Computed values

Cu4Tl3InTe8 [C2] / HSE06 hybrid DFT (remark: doubtful: it includes the strain energy of another functional's geometry) / enthalpy of mixing ΔH_mix from the I-42d end members CuInTe2 and CuTlTe2 0.334 meV per atom